Simulation summary

When Ti–O bond cleavage by HF in the titanium silicate cluster model Ti(OH)3-OSi(OH)3 in aqueous solution (extra explicit waters: 3, etchant: 1 M, path: new group binds to the metal first) is calculated with LC-ωPBE-D3(BJ)/SMD//B3LYP-D4 (remark: this method missed its lab check; includes the metal's uptake of water; the metal may hold too few waters; forms with a further bridge, which can be much lower, were left out), the product-complex free energy at 25 °C, referenced to the free reactants is -2.1 kJ/mol.
When the aqueous cleavage of the Si-O bond of Si(OH)2-O in the ring Si(OH)2O(SiH2O)4 (a cluster model of SiO2) by HF2⁻ (3 further explicit waters, etchant at 1 mol/L, associative path) is calculated with ωB97M-V/C-PCM//B3LYP-D4 (remark: this method missed its lab check), the product-complex free energy at 25 °C, referenced to the free reactants is 13.3 kJ/mol.
We ran ωB97M-V/C-PCM//B3LYP-D4 on the aqueous cleavage of the Si-O bond of Si(OH)F2-OSiH3 (a cluster model of SiO2) by H3PO4 with H3O⁺ (3 further explicit waters, etchant at 1 mol/L, its parts already together, associative path) (remark: this method missed its lab check) and found that its product-complex free energy at 25 °C, referenced to the free reactants is 39.6 kJ/mol.
When the aqueous cleavage of the Si-O bond of Si(OSiH3)2F-OSiH3 (a cluster model of SiO2) by water (helped by F⁻) (3 further explicit waters, etchant at 1 mol/L, associative path) is calculated with PBE0-D3(BJ)/SMD//B3LYP-D4 (remark: this method missed its lab check), the product-complex free energy at 25 °C, referenced to the free reactants is 23.9 kJ/mol.
When the aqueous cleavage of the Si-O bond of Si(OSiH3)(OH)2-OSiH3 (a cluster model of SiO2) by water (helped by NH4⁺) (with 3 extra explicit water molecules and 1 M etchant, via an associative route) is calculated with PBE0-D3(BJ)/SMD//B3LYP-D4 (remark: this method missed its lab check), the product-complex free energy at 25 °C, referenced to the free reactants is 28.2 kJ/mol.
When aqueous Si-O scission with the HF/H3O⁺ pair as the etchant (SiF3-OSi(OH)F2 cluster for SiO2) (with 3 extra water molecules treated explicitly, 1 mol L⁻¹ preassembled etchant, via an associative pathway) is calculated with PBE0-D3(BJ)/SMD//B3LYP-D4 (remark: this method missed its lab check), the product-complex free energy at 25 °C, referenced to the free reactants is 35.9 kJ/mol.
We ran ωB97M-V/SMD//B3LYP-D4 on the aqueous cleavage of the Ge-Ge bond of Ge(GeH3)(OH)2-GeH3 (a cluster model of germanium) by HF with acetic acid (3 further explicit waters, etchant at 1 mol/L, its parts already together, associative path) (remark: this method missed its lab check) and found that its product-complex free energy at 25 °C, referenced to the free reactants is -12.9 kJ/mol.
We ran ωB97M-V/C-PCM//B3LYP-D4 on Si–Ge bond cleavage in SiH2(OH)-Ge(GeH3)3 (a cluster model of SiGe) by OH⁻ in aqueous solution (with 3 extra explicit water molecules and 1 M etchant, via an associative route) (remark: this method missed its lab check) and found that its product-complex free energy at 25 °C, referenced to the free reactants is -72.8 kJ/mol.